Computed values

compound & symmetry & method & magnetic moment [μB per atom] \\
\hline
Sr2La6Cu3IrO16 & C2/m & r²SCAN+U & 0.1 \\
La3CoBi & Pnma & r²SCAN+rVV10 & 0.0 \\